With r2SCAN meta-GGA, we obtain for SrLaIn in #62 an E$_{f}$ of -0.50 eV/atom.